DFT results

ordered Sc0.25Al0.75N (Amm2, no. 38), biaxially strained by +2% in the (010) plane, cell otherwise fixed by M06-HF => computed band gap 9.6 eV
Na3TaO4 (C2/m, no. 12) by PBEsol (remark: doubtful) => mean electron mass 0.99 electron masses
Mg2Cd4S3Se3 (P3m1), +2% biaxial strain in the (0001) plane by LDA => volume 26 Å³ per atom
Ti2AlC (R3m, no. 160) by BLYP => density of states within about 0.4 eV of the Fermi level 0.452 states/eV per atom
Li4IrCu (I422) by HSE12s => computed band gap 0.0 eV
Sc2YN3 (Cmcm, no. 63) by r²SCAN => computed band gap 0.4 eV
ordered In0.5Al0.5N (P3m1, no. 156) by TASK => computed smallest direct gap 1.922 eV [measured: In0.5Al0.5N (alloy, wurtzite, P63mc): optical gap 2.56 eV (film, sputtered on sapphire, degenerate n-type 10^20-10^21 cm-3, Burstein-Moss shifted)]
Sn6Si5Ge (Cm, no. 8) by GFN1-xTB (tight binding) => longitudinal speed of sound in a polycrystal 4.324 km/s, transverse speed of sound in a polycrystal 2.080 km/s, elastic Debye temperature 231.5 K
BaRh2As2 (I4/mmm), on the lattice of BaRh2P2 by HISS => computed band gap 0.0 eV
SnPS3 (R-3), -1% uniaxial strain along [11-20] by r²SCAN+rVV10 => lattice constant c 19.21 Å, density 3.391 g/cm³, mean distance to the nearest neighbour 2.197 Å, shortest distance from P to its first shell of neighbours 2.025 Å, longest distance from P to its first shell of neighbours 2.210 Å, mean transverse strain 0.546 % [measured: unstrained SnPS3 (monoclinic, second modification): density 3.6 g/cm³]
TaTiC (P31m, no. 157) by PBEsol => lowest optical phonon at the zone centre (negative if imaginary) 120.5 cm⁻¹, resistivity from phonons at 300 K (in the basal plane) 97.16 μΩ cm, resistivity from phonons at 300 K (along c) 85.49 μΩ cm, electron-phonon coupling constant λ 0.465, electrons' mean free path at 300 K 2.861 nm
ordered Mg0.25Cd0.75Se0.25Te0.75 (Amm2, no. 38) by PBEsol => hole mass (harmonic mean over directions) 0.217 m_e, shear modulus (Hill average) 13.71 GPa, Young's modulus (Hill average) 37.12 GPa, Poisson's ratio (Hill average) 0.354, longitudinal speed of sound in a polycrystal 3.389 km/s, transverse speed of sound in a polycrystal 1.613 km/s
LaPtIn3 (I4mm, no. 107), under biaxial strain of +1% in the (001) plane by HSE06 (remark: without LO-TO splitting) => top optical phonon 192 cm⁻¹
MgRuGe2O6 (C2/m) by MACE-MPA-0 (machine-learned potential) => lowest optical phonon at the zone centre (negative if imaginary) -152.8 cm⁻¹
ordered Ga0.5Al0.5P0.75Sb0.25 (C2, no. 5), under 3 GPa pressure by SCAN => computed smallest direct gap 1.367 eV
RbZn4P2As (P4/mmm) by MVS => computed smallest direct gap 1.127 eV